Calculated properties

At the PET-OMat-S (machine-learned potential) level, Ga5PAs4 (space group I-4) (+1.5% biaxial strain in the (001) plane, other dimensions held) shows an energy difference ΔE with respect to the unstrained lattice of 4.496 meV per atom and an average in-plane normal stress (+ tensile, − compressive) of 1.992 GPa.
According to HSE06@PBE, AlP (aluminum phosphide) (space group F-43m) (lattice parameters set to AlAs values) has a calculated Eg (direct) of 3.113 eV. In experiments on unstrained AlP (F-43m), the smallest direct gap is 3.6 eV (298 K, at zone centre).
At the rigid-ion Morse (force field) level, Ca₃MgO₄ (space group P4/mmm) shows an elastic constant C44 of 52.07 GPa, a Poisson's ratio (Hill) of 0.265, a longitudinal wave velocity of the polycrystalline aggregate of 8.051 km s⁻¹, a S-wave velocity of the polycrystalline material of 4.553 km s⁻¹ and a Debye temperature ΘD from the average sound velocity of 644.6 K.
According to SCAN, a sheet of WS₂ (tungsten disulfide) has a conduction band minimum below the vacuum level of 3.98 eV.
At the rSCAN level, TaNbO₅ (space group Cmcm) shows an average volume per atom of 18.8 Å3/atom.
At the PET-OMat-S (machine-learned potential) level, In8N7As (space group Fmm2) shows an average volume per atom of 17.4 Å3/atom.
At the PBEsol level, ordered ScIn₀.₅Ga₀.₅O₃ (space group P-3m1) (+1% biaxial strain parallel to (0001)) shows an out-of-plane strain ε⊥ for the (0001) orientation of -0.659 %.
At the r2SCAN level, CaO (calcium oxide) shows a cell length a of 4.809 Å, a volumetric mass density of 3.349 g/cm³, a nearest-neighbor distance averaged over all atoms of 2.405 Å, a shortest Ca–neighbor distance in the first coordination shell of 2.405 Å and a first-shell Ca bond distance (max.) of 2.405 Å. In the lab, CaO (Fm-3m) shows a = 4.81 Å (face-centred cubic) and a density of 3.37 g/cm³ (298 K).